Simulation summary

| Compound | Case | Functional | Remark | C_Q(¹⁷O) [MHz] |
|---|---|---|---|---|
| amorphous InGaZnO4 with a low mass density of 5.53 g cm⁻³ | O atom (bonded to 2 In and 2 Zn at 2.05 to 2.15 Å), defect-free, quenched sample 5 | HSE06 on r2SCAN geometries | such values missed their lab check; a learned potential made the glass | 2.11 |